The (10-10) surface of La3IrNi2Zn3 [P-62m] (12.3 Å film) was studied in r2SCAN meta-GGA, where its surface energy equals 1.13 J m⁻².
the AgBaBiSr(1 1 0) surface [F-43m, #216] (5.7 Å thick layer) was studied in r2SCAN meta-GGA, where its surface energy equals 0.47 J m⁻².
Within DFT (PBEsol), the CrRh3(1 1 1) surface [Pm-3m, #221] (4.3 Å thick layer) is found to have a surface energy of 2.50 J m⁻².
Within SevenNet-0 (machine-learned potential), the La3Ni2RhSn3(10-10) surface [P-62m, #189] (19.2 Å thick layer) is found to have a surface energy of 0.82 J m⁻².
The (110) surface of Pt4PdNi5 [P4/mmm] (7.6 Å film) was studied in EAM (force field), where its surface energy equals 2.31 J m⁻².
the Hf2PdSi2(1 0 0) surface [Immm, #71] (3.8 Å thick layer) was studied in DFT-LDA (remark: doubtful: it includes the strain energy of another functional's geometry), where its surface energy equals 2.50 J m⁻².
Within PET-MAD-S 1.6 (machine-learned potential), the (11-20) surface of BaPtBi [P63/mmc] (9.4 Å film) is found to have a surface energy of 0.65 J m⁻².
the monoclinic Ba2BiO6Sb(0 1 0) surface (9.0 Å thick layer) was studied in DFT (PBEsol), where its surface energy equals 0.97 J m⁻².
the Hf5Zn(0 1 0) surface [Cmmm, #65] (19.4 Å thick layer) was studied in DFT (PBEsol), where its surface energy equals 2.11 J m⁻².
Within SevenNet-l3i5 (machine-learned potential), the (100) surface of V8Mo4Cr [C2/m] (8.5 Å film) is found to have a surface energy of 3.27 J m⁻².
Within HISS+SOC, the Au4CuGa(1 0 0) surface [Cmmm, #65] (8.3 Å thick layer) (remark: doubtful: it includes the strain energy of another functional's geometry) is found to have a surface energy of 1.02 J m⁻².
Within r2SCAN meta-GGA, the (010) surface of Rh6CuAl5 [Cmmm] (18.8 Å film) is found to have a surface energy of 2.28 J m⁻².